Q: What does HSE06 ΔSCF on r2SCAN geometries give for a Ga atom (neighbours O at 1.93, 1.95, 1.98, 1.98 and 1.99 Å; nearest metal Zn at 2.81 Å) in amorphous mixed oxide of indium, gallium and zinc in the atomic proportions 1:1:2 (no defects, quench #6) (remark: not checked against measurements; a learned potential made the glass)?
A: The ΔEB(Ga 2p) with respect to the pristine-film Ga average is 0.09 eV.

Q: What does HSE06 ΔSCF on r2SCAN geometries give for a Ga atom (neighbours O at 1.82, 1.84 and 1.94 Å; H at 1.56 Å; nearest metal In at 3.05 Å; 1.56 Å from the defect) at interstitial H (charge -1; as H on metal; nearest metals Ga at 1.6 Å, Ga at 2.1 Å, Ga at 3.1 Å, In at 3.2 Å and In at 3.2 Å) in amorphous In-Ga-Zn oxide (In:Ga:Zn = 3:1:1) (remark: not checked against measurements; a learned potential made the glass; usually not the lowest form at this charge; without the cell's charged background, about 0.2 eV higher per unit of positive charge)?
A: The ΔEB(Ga 2p) with respect to the pristine-film Ga average is -0.78 eV.